Simulation summary

Compound  System  Method  Remark  Diffusion jump length λ [Å]  net displacement of the most displaced host atom in the barrier-crossing event [Å]  Single-hop migration barrier from the shallower site (coarser settings) [eV]  ΔE‡ for that one hop from the deeper to the shallower site (coarser settings) [eV]
amorphous GeS2  one N2 molecule, at one cell's bottleneck, centred 2.45 Å from the nearest atom of the undisturbed glass, closest contact N to S 3.10 Å  r2SCAN+rVV10  a learned potential made the glass; the top is approximate, as no saddle converged  6.3  0.4  0.45  0.59